orthorhombic BaPd4B (space group Pnma), r2SCAN-relaxed structure, b < a < c
functional: LAK
Sharvin conductance per unit area through the (111) plane: 0.261 ×10¹⁵ S/m²

orthorhombic NbPd2 (space group Immm)
functional: LAK
remark: not checked against measurements
Sharvin conductance per unit area through the (111) plane: 0.993 ×10¹⁵ S/m²
direction-averaged specific Sharvin conductance: 0.872 ×10¹⁵ S/m²

cubic CsTe2O6 (space group Fd-3m), r²SCAN geometry
functional: LAK
remark: its Fermi surface is small, so slight doping could change this greatly
Sharvin conductance per unit area through the (001) plane: 0.0420 ×10¹⁵ S/m²
Sharvin conductance per unit area through the (110) plane: 0.0463 ×10¹⁵ S/m²
Sharvin conductance per unit area through the (111) plane: 0.0482 ×10¹⁵ S/m²

C15b AuBe5, r²SCAN geometry
functional: DFT (r2SCAN)
Sharvin conductance per unit area through the (001) plane: 0.573 ×10¹⁵ S/m²
Sharvin conductance per unit area through the (110) plane: 0.561 ×10¹⁵ S/m²
Sharvin conductance per unit area through the (111) plane: 0.558 ×10¹⁵ S/m²

orthorhombic La2Zn5Pb (space group Cmcm), r2SCAN-relaxed structure, a < c < b
functional: LAK
Sharvin conductance per unit area through the (001) plane: 0.249 ×10¹⁵ S/m²
Sharvin conductance per unit area through the (100) plane: 0.378 ×10¹⁵ S/m²
Sharvin conductance per unit area through the (010) plane: 0.176 ×10¹⁵ S/m²
Sharvin conductance per unit area through the (110) plane: 0.368 ×10¹⁵ S/m²
Sharvin conductance per unit area through the (101) plane: 0.356 ×10¹⁵ S/m²
Sharvin conductance per unit area through the (011) plane: 0.235 ×10¹⁵ S/m²

orthorhombic YCoC2 (space group Amm2), r2SCAN-optimized geometry with lattice parameters a < b < c
functional: DFT (PBEsol)
Sharvin conductance per unit area through the (001) plane: 0.258 ×10¹⁵ S/m²
Sharvin conductance per unit area through the (100) plane: 0.349 ×10¹⁵ S/m²
Sharvin conductance per unit area through the (010) plane: 0.258 ×10¹⁵ S/m²
Sharvin conductance per unit area through the (110) plane: 0.319 ×10¹⁵ S/m²
Sharvin conductance per unit area through the (101) plane: 0.335 ×10¹⁵ S/m²
Sharvin conductance per unit area through the (011) plane: 0.290 ×10¹⁵ S/m²

cubic NbO (space group Pm-3m), r²SCAN geometry
functional: hybrid DFT (HSE06)
Sharvin conductance per unit area through the (001) plane: 0.577 ×10¹⁵ S/m²
Sharvin conductance per unit area through the (110) plane: 0.563 ×10¹⁵ S/m²
Sharvin conductance per unit area through the (111) plane: 0.541 ×10¹⁵ S/m²

orthorhombic Ca3Au (space group Pnma), r2SCAN-relaxed structure, c < a < b
functional: hybrid DFT (HSE06)
Sharvin conductance per unit area through the (001) plane: 0.378 ×10¹⁵ S/m²
Sharvin conductance per unit area through the (100) plane: 0.333 ×10¹⁵ S/m²
Sharvin conductance per unit area through the (010) plane: 0.377 ×10¹⁵ S/m²
Sharvin conductance per unit area through the (110) plane: 0.368 ×10¹⁵ S/m²
Sharvin conductance per unit area through the (101) plane: 0.342 ×10¹⁵ S/m²
Sharvin conductance per unit area through the (011) plane: 0.386 ×10¹⁵ S/m²